First-principles data

When Ca4Ag5Zn2 (P2/m) is calculated with r2SCAN, the shortest Zn–Zn distance is 2.46 Å, the shortest Ag–Zn bond length is 2.60 Å, the shortest Ag–Ag distance is 2.85 Å and the shortest Ca–Ag bond length is 3.09 Å.
We ran r²SCAN+U on Ra2Cu2CmNbO8 (P4/mmm, no. 123) and found that its shortest Nb–O bond length is 1.96 Å, its shortest Cu–O bond length is 2.00 Å, its Cm–O nearest-neighbor distance is 2.49 Å and its shortest Ra–O bond length is 2.85 Å.
When Na3SmTm2Se6 (C2/m, no. 12) is calculated with r²SCAN+rVV10, the shortest Tm–Se bond length is 2.83 Å, the shortest Sm–Se bond length is 2.90 Å and the shortest Na–Se bond length is 2.95 Å.
We ran r²SCAN+rVV10 on Tl4Ru2OCl10 (I4/mmm, no. 139) and found that its shortest Ru–O bond length is 1.83 Å, its shortest Ru–Cl bond length is 2.32 Å and its shortest Tl–Cl bond length is 3.19 Å.
We ran r2SCAN on Ti4Ni3Rh2 (C2/m, no. 12) and found that its shortest Ti–Ni bond length is 2.44 Å and its shortest Ti–Rh bond length is 2.55 Å.
When Pt4InBi12 (Im-3, no. 204) is calculated with r²SCAN+rVV10, the shortest Pt–Bi bond length is 2.78 Å and the shortest In–Bi bond length is 3.68 Å.
When Na3Tl3SnO8 (R-3m, no. 166) is calculated with r2SCAN, the shortest Sn–O bond length is 2.09 Å, the shortest Tl–O bond length is 2.27 Å and the shortest Na–O bond length is 2.45 Å.
We ran r2SCAN on NdNiGa2 (Cmmm, no. 65) and found that its shortest Ni–Ga bond length is 2.38 Å and its shortest Nd–Ga bond length is 3.17 Å.
We ran r²SCAN+rVV10 on Na2GaPuBr6 (R3) and found that its shortest Pu–Br bond length is 2.87 Å, its shortest Na–Br bond length is 2.90 Å and its shortest Ga–Br bond length is 3.01 Å.
We ran r2SCAN on Pd5Au5Al2 (C2/m) and found that its shortest Pd–Al bond length is 2.61 Å, its shortest Pd–Au bond length is 2.73 Å, its shortest Au–Al bond length is 2.74 Å and its shortest Pd–Pd distance is 2.83 Å.
We ran r²SCAN+rVV10 on C2H10Cl2N2 (P21/c, no. 14) and found that its shortest H–N bond length is 1.04 Å, its shortest C–H bond length is 1.09 Å and its shortest H–Cl bond length is 2.11 Å.
We ran r2SCAN on Ca6Sb2ON (Fm-3m, no. 225) and found that its shortest Ca–N bond length is 2.39 Å, its shortest Ca–O bond length is 2.43 Å and its shortest Ca–Sb bond length is 3.40 Å.
When ScCu6Ga6 (Immm, no. 71) is calculated with r2SCAN, the shortest Cu–Cu distance is 2.49 Å, the shortest Cu–Ga bond length is 2.50 Å, the shortest Ga–Ga distance is 2.59 Å and the shortest Sc–Ga bond length is 2.87 Å.
When Na2CuMgCl5 (Cmc21, no. 36) is calculated with r2SCAN, the shortest Cu–Cl bond length is 2.22 Å, the shortest Mg–Cl bond length is 2.46 Å and the shortest Na–Cl bond length is 2.78 Å.
When Ac3NpN4 (Pmn21, no. 31) is calculated with r2SCAN, the shortest Np–N bond length is 2.21 Å and the shortest Ac–N bond length is 2.51 Å.
We ran r²SCAN+rVV10 on C12H16N2O3 (P-1, no. 2) and found that its shortest H–N bond length is 1.01 Å, its shortest C–H bond length is 1.08 Å, its shortest C–O bond length is 1.24 Å, its shortest C–N bond length is 1.34 Å, its shortest C–C distance is 1.39 Å and its shortest O–N bond length is 1.41 Å.
We ran r²SCAN+rVV10 on KC6HO4Cl2·2H2O (P21/c, no. 14) and found that its shortest H–O bond length is 0.97 Å, its shortest C–O bond length is 1.23 Å, its shortest C–C distance is 1.37 Å, its shortest C–Cl bond length is 1.72 Å and its shortest K–O bond length is 2.67 Å.
We ran r2SCAN on Mn2CrSe4 (P1) and found that its shortest Mn–Se bond length is 2.44 Å and its shortest Cr–Se bond length is 2.46 Å.
We ran r²SCAN+rVV10 on Ag3HfBr8 (C222) and found that its shortest Hf–Br bond length is 2.61 Å and its shortest Ag–Br bond length is 2.67 Å.
We ran r2SCAN on CaPd2Ag10 (Fmmm, no. 69) and found that its shortest Ag–Ag distance is 2.72 Å, its shortest Pd–Ag bond length is 2.72 Å and its shortest Ca–Ag bond length is 3.29 Å.
We ran r²SCAN+rVV10 on C17H14O4 (P-1) and found that its shortest C–H bond length is 1.08 Å, its shortest C–O bond length is 1.24 Å and its shortest C–C distance is 1.35 Å.
When PTe2O7 (Pca21, no. 29) is calculated with r2SCAN, the shortest P–O bond length is 1.53 Å and the shortest Te–O bond length is 1.89 Å.
We ran r2SCAN on Ba3ZnSn3 (C2/m, no. 12) and found that its shortest Zn–Sn bond length is 2.81 Å, its shortest Sn–Sn distance is 2.99 Å and its shortest Ba–Sn bond length is 3.51 Å.
When RbCuPuTe2Se (P21/m, no. 11) is calculated with r²SCAN+rVV10, the shortest Cu–Te bond length is 2.61 Å, the shortest Pu–Se bond length is 2.86 Å and the shortest Rb–Se bond length is 3.44 Å.